Computed values

## monoclinic zirconium(IV) oxide in P21/c, monoclinic, Ca_Zr-V_O complex, defect charge 0, O site with CN = 3, host d(O–Zr) = 2.05–2.16 Å
DFT (r2SCAN) results
remark: such values missed their lab check
O 1s BE shift vs. defect-free bulk in the initial-state approximation (single atom 3.1 Å from the defect centre, higher-valued of 2 environments at this distance): 0.22 eV
O 1s BE(defective) − BE(pristine), initial state only, 2-atom mean for the lower-valued of 2 kinds of site at 3.2 Å from the defect centre: -0.45 eV
O 1s BE shift vs. defect-free bulk in the initial-state approximation (single atom 3.2 Å from the defect centre, higher-valued of 2 environments at this distance): 0.51 eV
initial-state O 1s core-level shift ΔE_B with respect to the perfect crystal for the atom at 3.3 Å from the defect centre: 0.03 eV
initial-state O 1s core-level shift ΔE_B with respect to the perfect crystal for the atom at 4.1 Å from the defect centre: 0.04 eV
initial-state O 1s core-level shift ΔE_B with respect to the perfect crystal for the atom at 5.1 Å from the defect centre: 0.48 eV

## bixbyite yttrium sesquioxide, Al_Y-N_O complex, defect charge +3, Y site with CN = 6, host d(Y–O) = 2.25–2.33 Å
DFT (r2SCAN) results
remark: such values missed their lab check
initial-state O 1s core-level shift ΔE_B with respect to the perfect crystal for the atom at 2.0 Å from the defect centre: 2.97 eV
initial-state O 1s core-level shift ΔE_B with respect to the perfect crystal for the atom at 2.1 Å from the defect centre: 2.78 eV
initial-state O 1s core-level shift ΔE_B with respect to the perfect crystal for the atom at 2.3 Å from the defect centre: 1.29 eV
initial-state O 1s core-level shift ΔE_B with respect to the perfect crystal for the atom at 2.6 Å from the defect centre: 1.21 eV
initial-state O 1s core-level shift ΔE_B with respect to the perfect crystal for the atom at 3.0 Å from the defect centre: 1.28 eV
initial-state O 1s core-level shift ΔE_B with respect to the perfect crystal for the atom at 3.6 Å from the defect centre: 1.00 eV

## hafnium(IV) silicate (HfSiO4) in I41/amd, tetragonal, P_Si-H_i complex, charge state 0
DFT (r2SCAN) results
remark: such values missed their lab check
O 1s BE(defective) − BE(pristine), initial state only, 2-atom mean for the lower-valued of 2 kinds of site at 1.7 Å from the defect centre: 0.26 eV
O 1s BE shift vs. defect-free bulk in the initial-state approximation (single atom 1.7 Å from the defect centre, higher-valued of 2 environments at this distance): 0.36 eV
initial-state O 1s core-level shift ΔE_B with respect to the perfect crystal for the atom at 2.4 Å from the defect centre: -0.06 eV
initial-state O 1s core-level shift ΔE_B with respect to the perfect crystal for the atom at 2.6 Å from the defect centre: 0.03 eV
initial-state Si 2p core-level shift ΔE_B with respect to the perfect crystal for the atom at 2.7 Å from the defect centre: 0.13 eV
initial-state O 1s core-level binding-energy shift relative to the perfect crystal, averaged over 2 atoms 2.8 Å from the defect center: 0.00 eV

## monoclinic hafnium(IV) oxide in P21/c, monoclinic, C_O-Li_i complex, defect charge -1, O site with CN = 4, host d(O–Hf) = 2.14–2.25 Å
DFT (r2SCAN) results
remark: such values missed their lab check
initial-state O 1s core-level shift ΔE_B with respect to the perfect crystal for the atom at 3.3 Å from the defect centre: -0.18 eV
O 1s binding energy shift from the defect-free crystal in the initial-state approximation, for one atom 3.6 Å from the defect centre (lower value of 2 site types at this distance): -0.42 eV
O 1s BE shift vs. defect-free bulk in the initial-state approximation (single atom 3.6 Å from the defect centre, higher-valued of 2 environments at this distance): -0.27 eV
initial-state O 1s core-level shift ΔE_B with respect to the perfect crystal for the atom at 4.2 Å from the defect centre: -0.40 eV
initial-state O 1s core-level shift ΔE_B with respect to the perfect crystal for the atom at 5.2 Å from the defect centre: -0.38 eV

## rhombohedral perovskite lanthanum aluminium oxide, Hf_Al-Mg_Al complex, charge state 0
DFT (r2SCAN) results
remark: such values missed their lab check
O 1s BE shift vs. defect-free bulk in the initial-state approximation (single atom 3.9 Å from the defect centre, higher-valued of 2 environments at this distance): 0.37 eV